Within r2SCAN on r2SCAN+rVV10 geometries, a free-standing HfO2 slab (parent phase: tetragonal P42/nmc, orientation: (110), cation layers: 6) (indexed using lattice constants 3.6 × 3.6 × 5.2 Å, double-sided O adsorption as peroxo species, +2 O per face per lateral cell of 26 Å²) (remark: not checked against measurements) is found to have an E_surf (mean of both faces, relative to the crystal and free O2 at 0 K) of 1.9 J m⁻², a ΔE vs. bulk m-phase (P21/c) and free O2 at 0 K of 666.2 meV per cation, an energy of the uncleaved crystal above the bulk monoclinic phase (space group P21/c) of 147.5 meV per cation and a magnitude of the vacuum-level step across the film of 0.01 eV. a slab model of the monoclinic ZrO2 (-111) surface (P21/c, free-standing, 6 cation layers) (clean slab) was studied in one-shot HSE06 on r2SCAN+rVV10 orbitals and geometries (remark: not checked against measurements), where its E_surf (mean of both faces) equals 1.0 J m⁻² and its relative energy with the bulk monoclinic (P21/c) phase set to zero equals 240.3 meV per cation. PdAl(110) surface [P213, cubic] (outer planes as cut: Al/AlPd/Pd/Pd at depths of 0.0/0.7/1.4/1.7 Å) was studied in RPBE//rev-vdW-DF2 (remark: not checked against measurements), where its E_surf equals 1.5 J m⁻². Within one-shot HSE06 on r2SCAN+rVV10 orbitals and geometries, a Pbcn TiO2 (001) slab model (α-PbO2 prototype, 4 cation layers, no substrate) (Miller indices referred to a 4.5 × 5.5 × 4.9 Å cell, clean surface) (remark: not checked against measurements) is found to have an E_surf (mean of both faces) of 1.1 J m⁻². Within LDA on r2SCAN+rVV10 geometries, a free-standing (100) slab of polar orthorhombic (Pca21) Hf0.5Zr0.5O2 with 4 cation layers (c-axis polarization, plane-by-plane Hf/Zr alternation, top and bottom each with 2 × (2 F in place of one O) per 26 Å² cell) (remark: not checked against measurements) is found to have an E_surf (mean of both faces, relative to the crystal and free HF and H2O at 0 K) of -1.2 J m⁻², an energy measured from bulk monoclinic (P21/c) and reservoirs of free HF and H2O at 0 K of -415.5 meV per cation, an energy of the uncleaved crystal above the bulk monoclinic phase (space group P21/c) of 43.3 meV per cation, a reaction energy ΔEr of the pristine film with HF, releasing H2O, per O replaced by 2 F (negative if favourable) of -2.342 eV and a vacuum level step across the film (positive-polarization side minus negative-polarization side) of -0.03 eV. Within LDA on rescaled PBEsol geometries, Ir(301) surface [Fm-3m, cubic] (vicinal to (100), no surface reconstruction) (remark: not checked against measurements) is found to have an E_surf of 3.7 J m⁻². Within one-shot HSE06 on r2SCAN+rVV10 orbitals and geometries, a free-standing (001) film of 6 cation layers cut from β (C2/m) Ga2O3 (indexed on a 12.2 × 3.0 × 5.8 Å cell, 2×1 cell, with 1 NH3 taken up on each face per 37 Å² cell) (remark: not checked against measurements) is found to have an E_surf (mean of both faces, relative to the crystal and free NH3 at 0 K) of 0.7 J m⁻², an energy relative to the bulk β (C2/m) phase and free NH3 at 0 K of 131.8 meV per cation and an E_ads per NH3 on the clean slab (negative if exothermic) of -1.782 eV. WAl5(10-11) surface [P6322, hexagonal] (outer planes as cut: Al/Al/Al/Al at depths of 0.0/0.3/0.6/1.0 Å, number 3 by rising energy of 3 such terminations, which differ deeper down) was studied in optB88-vdW//rev-vdW-DF2 (remark: not checked against measurements), where its E_surf (at mid-range chemical potentials) equals 1.4 J m⁻². Within RPBE//rev-vdW-DF2, TiSi(011) surface [Pnma, orthorhombic] (outer planes as cut: Si2/Si2/Ti2/Ti2 at depths of 0.0/0.6/1.4/2.1 Å, axes: 6.5 × 3.6 × 5.0 Å) (remark: not checked against measurements) is found to have an E_surf (at mid-range chemical potentials) of 1.9 J m⁻². The (101) surface of ZrAl3 [I4/mmm] (outer planes as cut: Al/Zr/Al/Zr at depths of 0.0/0.5/1.0/1.4 Å, axes: 4.0 × 4.0 × 17.3 Å) was studied in r2SCAN+rVV10//rev-vdW-DF2 (remark: not checked against measurements), where its E_surf (at mid-range chemical potentials) equals 2.2 J m⁻². a free-standing (110) film of 7 cation layers cut from rock salt (Fm-3m) AlN (bare) was studied in PBEsol on r2SCAN+rVV10 geometries (remark: not checked against measurements), where its E_surf (mean of both faces) equals 3.4 J m⁻², its energy difference ΔE relative to the bulk P63mc wurtzite polymorph equals 911.8 meV per cation, its energy of the crystal that it was cut from relative to the bulk wurtzite (P63mc) phase equals 207.2 meV per cation and its magnitude of the vacuum-level step across the film equals 0.02 eV. a substrate-free alpha-Al2O3 film (R-3c corundum) with (11-20) orientation and 5 layers of cations (Miller indices referred to a 4.8 × 4.8 × 13.0 Å cell, clean surface) was studied in PBEsol on r2SCAN+rVV10 geometries (remark: not checked against measurements), where its E_surf (mean of both faces) equals 2.2 J m⁻², its energy relative to the bulk α (corundum, R-3c) phase equals 478.2 meV per cation and its magnitude of the vacuum-level step across the film equals 0.00 eV.